Computed values

TiPtAl5 (space group P4/mmm), neutral Al vacancy (11-fold site), 28-atom cell; HSE06; average DOS within approximately ±0.4 eV of the Fermi level 0.336 states/eV per atom
Y6Si2AsTe3 (space group P-1), neutral point defect v_Te (site 2 of 2), 36 atoms/cell; PBEsol; average DOS within approximately ±0.4 eV of the Fermi level 0.322 states/eV per atom
SrCu3Ge2 (space group P6_3/mmc), point defect Ni_Cu (7-fold site), 1 in every 18 substituted; r2SCAN; average DOS within approximately ±0.4 eV of the Fermi level 0.384 states/eV per atom
LaO2 (space group P-1); BEEF-vdW; average DOS within approximately ±0.4 eV of the Fermi level 0.802 states/eV per atom
Ca4Co8Ga11Ge (space group Imm2); AM05; average DOS within approximately ±0.4 eV of the Fermi level 0.666 states/eV per atom
Sn2Si6C5Ge3 (space group Pm); GFN1-xTB (tight binding); average DOS within approximately ±0.4 eV of the Fermi level 0.154 states/eV per atom
Ti2PBi (space group P6_3/mmc); HSEsol; average DOS within approximately ±0.4 eV of the Fermi level 0.353 states/eV per atom
Ca2Pd4ZnGe3 (space group P-4m2), point defect In_Pd (site 1 of 3), 1 in every 16 substituted; PBEsol; average DOS within approximately ±0.4 eV of the Fermi level 0.483 states/eV per atom
Mg3Pd4Sb (space group R-3m), neutral point defect v_Mg (8-fold site), 32 atoms/cell; PBEsol; average DOS within approximately ±0.4 eV of the Fermi level 0.350 states/eV per atom
Ta10Ge5Si (space group F222), neutral Ta vacancy (11-fold site), 32-atom cell; r2SCAN; average DOS within approximately ±0.4 eV of the Fermi level 0.327 states/eV per atom
Hf3VS8 (space group P2/m), neutral Hf vacancy (site 3 of 3), 24-atom cell; r2SCAN+D3(BJ); average DOS within approximately ±0.4 eV of the Fermi level 0.249 states/eV per atom; spin polarization around the Fermi energy -54.51 %; net μ_spin per cell 1.983 μB; maximum atom-resolved spin moment 0.654 μB
L12 PdCu3 (space group Pm-3m), Nb substituting for Pd, 1 in 8; r2SCAN; average DOS within approximately ±0.4 eV of the Fermi level 0.417 states/eV per atom
HfNi2Si2 (space group I4/mmm), point defect Ge_Si, 1 in every 18 substituted; AM05; average DOS within approximately ±0.4 eV of the Fermi level 0.536 states/eV per atom
MoIr6Rh (space group P-6m2), neutral B interstitial, 24-atom cell; HSE06; average DOS within approximately ±0.4 eV of the Fermi level 0.751 states/eV per atom
BaCaLaN2 (space group P2/m); vdW-DF2; average DOS within approximately ±0.4 eV of the Fermi level 0.290 states/eV per atom; excess enthalpy over a mechanical mixture of R-3m Ca2LaN2 and R-3m Ba2LaN2 2.097 meV atom⁻¹
La6RuIr2Rh (space group R3), neutral point defect Rh_i, 30 atoms/cell; TASK; average DOS within approximately ±0.4 eV of the Fermi level 0.449 states/eV per atom